Calculated properties

| compound | symmetry | system | method | remark | result |
|---|---|---|---|---|---|
| demicheleite-(Cl) (bismuth thiochloride) | - | V_Cl⁰ center, 24-atom simulation cell, with respect to the elemental phases | r2SCAN | doubtful: it includes the strain energy of another functional's geometry | E_f 2.8 eV |
| aluminum orthotantalate (AlTaO4) | Cmc21, #36 | - | PBEsol | - | ΔH_f -2.7 eV/atom |
| Co-Pt compound CoPt | - | (001)-oriented film, ~9 Å thick ({311} of the parent cubic lattice) | PBEsol | - | mean density of states in a window of roughly ±0.2 eV centred on E_F 1.244 states/eV per atom; spin polarization ratio near the Fermi energy -69.69 %; largest single-site spin moment (m_max) 1.946 μB |
| tantalum tungsten nitride (Ta3WN4) | Imm2, #44 | - | MACE-MPA-0 (machine-learned potential) | - | Voigt–Reuss–Hill shear modulus 126.1 GPa; aggregate Young's modulus Y (VRH) 338.2 GPa; Poisson's ratio from the Hill-averaged bulk and shear moduli 0.341; polycrystalline longitudinal elastic wave velocity v_l 5.845 km/s; transverse elastic wave velocity in the polycrystal 2.869 km/s; θ_D from the mean sound velocity 436.6 K |
| Nb2AlC MAX phase(10-10) slab | P63/mmc, #194 | 8.1 Å slab | SevenNet-0 (machine-learned potential) | - | surface energy γ 2.6 J/m2 |
| As1 Ga6 P5 | P3m1, #156 | Ge_P center (site 5 of 5), 20% Ge-doped | PBEsol | - | calculated energy gap between occupied and unoccupied states 0.000 eV |
| ScGa4Al3N8 | Pm | neutral Ga vacancy (site 1 of 4), 32-atom cell, from the pure elements | MACE-MPA-0 (machine-learned potential) | doubtful: the cell, or its vacuum, may be too small for this result | E_f 5.8 eV |
| Mg3Cd3SeTe5 | P3m1 | neutral Cd vacancy (site 2 of 3), 36-atom cell | PBE | doubtful | total spin magnetic moment of the cell 0.357 μB; largest single-site spin moment (m_max) 0.040 μB |